First-principles data

## Ti2Ni3Si4 in Cmce
r2SCAN results
real part of the dielectric function at 633 nm: 5.5
ε″(633 nm): 20

## NbPd6Cu in P4/mmm
r2SCAN results
bulk modulus: 193 GPa

## CaSc2SiN4 in Cmcm
r2SCAN results
splitting of the top two valence bands: 0.20 eV

## CrSeS in P-6m2, #187
r²SCAN+rVV10 shifted to the HSE06 gap results
RI (long-wavelength limit): 4.50
ion-clamped dielectric constant: 20.3
refractive index at 589 nm: 4.10
long-wavelength birefringence: 1.761
birefringence at 589 nm: 0.942
direct absorption edge (α = 1 μm⁻¹): 0.45 eV